First-principles data

Within r2SCAN+U shifted to the HSE06 gap, triclinic F7Fe6O5 (P1) is found to have a theoretical onset above band gap of 0.03 eV, an onset of direct absorption at 10 per μm of 3.11 eV, a direct absorption at 589 nm of 0.30 per μm and an efficiency of an ideal solar cell 0.5 μm thick by direct absorption of 11.6 %.
Within r2SCAN, monoclinic F6NaTl2Tm (C2/m) is found to have a volume of 17 Å³/atom.
Within r2SCAN, trigonal O9Sr3Tc2Zn (P-3m1) is found to have a mean Bader basin volume (Sr) of 16.0 Å³, a mean Bader basin volume (Zn) of 7.9 Å³, a mean Bader basin volume (Tc) of 9.3 Å³ and a mean Bader basin volume (O) of 12.3 Å³.
tetragonal Al4Ni15Pd (P4/mmm) was studied in r2SCAN, where its mean Bader basin volume (Ni) equals 12.5 Å³, its mean Bader basin volume (Pd) equals 14.4 Å³ and its mean Bader basin volume (Al) equals 5.0 Å³.
monoclinic BiBr8NaSn2 (P2/m) was studied in r2SCAN+rVV10, where its distance to the next valence band equals 0.40 eV.
Within r2SCAN, trigonal LiNaNb2Se4 (P-3m1) is found to have an electron mass (in the ab plane) of 0.78 m_e and an electron mass (along c) of 0.47 m_e.
monoclinic Cl6GaIr (C2) was studied in r2SCAN+rVV10, where its electrons per atom (filled shells, Ga 4s) equals 0.9, its band centre from the valence band top (filled shells, Ga 4s) equals -8.19 eV, its electrons per atom (filled shells, Ga 4p) equals 1.5, its electrons per atom (filled shells, Ir 5d) equals 7.4, its band centre from the valence band top (filled shells, Ir 5d) equals -2.33 eV and its electrons per atom (filled shells, Cl 3p) equals 5.3.
Within r2SCAN+rVV10, triclinic Ag3AuTe2 (P-1) is found to have a nearest neighbours (Au–Te) of 2.66 Å, a nearest neighbours (Ag–Te) of 2.83 Å and a nearest neighbours (Ag–Ag) of 2.88 Å.
Within r2SCAN+rVV10, α-P4S4 is found to have an elastic constant (C44) of 13.8 GPa, an elastic constant (C55) of 11.4 GPa, an elastic constant (C66) of 7.6 GPa, an elastic constant (C15) of 2.0 GPa, an elastic constant (C25) of -2.2 GPa and an elastic constant (C35) of -2.4 GPa.
Within r2SCAN, orthorhombic BiLa6Mg5 (Cmmm) is found to have an elastic constant (C44) of 31.8 GPa, an elastic constant (C55) of 35.0 GPa and an elastic constant (C66) of 9.5 GPa.
Within r2SCAN, V6IrGa (Amm2) is found to have a states at the Fermi level of 0.37 per eV per atom.
GaHfTa2N2 (P63/mmc) was studied in r2SCAN, where its reflectance (450 nm) equals 64 %, its reflectance (550 nm) equals 57 %, its reflectance (633 nm) equals 57 % and its reflectance (650 nm) equals 56 %.
Within r2SCAN, orthorhombic Al2PtY (Cmcm) is found to have an elastic constant (C44) of 65.3 GPa, an elastic constant (C55) of 99.6 GPa and an elastic constant (C66) of 53.9 GPa.
Within HSE06, BaPd6O12 (C2/m) is found to have a theoretical gap of one spin of 2.10 eV.
tetragonal Ru4Sc3Ti (P4/mmm) was studied in r2SCAN, where its electrons per atom (filled shells, Sc 3d) equals 1.8, its band centre from the Fermi level (filled shells, Sc 3d) equals -1.83 eV, its electrons per atom (filled shells, Ti 3d) equals 2.7, its band centre from the Fermi level (filled shells, Ti 3d) equals -2.11 eV, its electrons per atom (filled shells, Ru 4d) equals 7.5 and its band centre from the Fermi level (filled shells, Ru 4d) equals -1.86 eV.
Within r2SCAN, K3Gd(BH4)6 (P21/c) is found to have a bulk modulus of 14 GPa.